{"compound": "MoSr3O6", "space_group": "R-3", "method": "DFT (r2SCAN)", "bulk modulus [GPa]": 102}